Y2V2O7 (#12), N substitutional on O (N(O)) (site 3 of 3), 1-in-21 replacement by r2SCAN meta-GGA => a 6.735 Å, b-axis lattice constant 9.379 Å, lattice parameter c 5.106 Å, avg. dopant–NN distance 1.681 Å, volumetric strain based on volume per atom 0.001 %
(0001)-oriented VRh3 surface (#194), 6.4 Å thick film by PET-OMat-S (machine-learned potential) => specific surface energy 2.17 J m⁻²
(100)-oriented WPt5 surface (#65), 5.8 Å thick film by PET-OMat-S (machine-learned potential) => specific surface energy 2.16 J m⁻²
Co4PdNi (#38) by AM05 => N(E) within ~0.2 eV of E_F 0.899 states/eV per atom, spin polarization around the Fermi energy -66.47 %, largest on-site spin moment 1.702 Bohr magnetons
Ta4IrCo (#124), neutral missing Ta atom (v(Ta)), 24-atom simulation cell, with respect to the elemental phases by HSE06 hybrid DFT (remark: doubtful: it includes the strain energy of another functional's geometry) => defect formation energy 3.82 eV
Rh2Ni2AsP (#99), Co substitutional on As (Co(As)), 1-in-4 replacement by MS1 (remark: doubtful: it includes the strain energy of another functional's geometry) => ΔE_sub 2.42 eV
SrAu2SiSe4 (I222) by GW (G0W0@PBEsol) => theoretical minimum direct energy gap 2.356 eV
Hf2SeS3 (#6) by PET-OMat-S+D3(BJ) (machine-learned potential) => ΔH_f -1.61 eV/atom
HfSn2SiO8 (#71) by MACE-MPA-0+D3(BJ) (machine-learned potential) => frequency of the lowest Γ-point optical mode (negative values denote imaginary frequencies) 107.8 1/cm
Cd3Zn2Te5 (I-4m2), (100) surface, 6.7 Å film by GGA-PBEsol => specific surface energy 0.31 J m⁻²
CdHg2ZnTe4 (#115), neutral Cd on the Zn site (Cd(Zn)), calculated in a cell of 32 atoms by GW (G0W0@r²SCAN) => theoretical largest E_g near the Fermi energy 0.639 eV, theoretical energy gap between occupied and unoccupied states 0.639 eV
La2AgCu3As4 (P-4m2) by HSE06 hybrid DFT => N(E) within ~0.4 eV of E_F 0.131 states/eV per atom
Mg5BeS3Te3 (#8) by WC => theoretical E_g 2.13 eV
(11-20)-oriented Hf2ZrTiN4 surface (#166), 6.3 Å thick film by r2SCAN meta-GGA (remark: doubtful) => N(E) within ~0.2 eV of E_F 0.518 states/eV per atom
HfTa2C2 (#71) by GGA-PBEsol => frequency of the lowest Γ-point optical mode (negative values denote imaginary frequencies) 122.2 1/cm
iron(III) niobate (#12), S substitutional on O (S(O)) (site 2 of 4), 1-in-24 replacement by HLE16 (remark: not the ground state) => total spin magnetic moment of the cell 29.99 Bohr magnetons, largest on-site spin moment 4.025 Bohr magnetons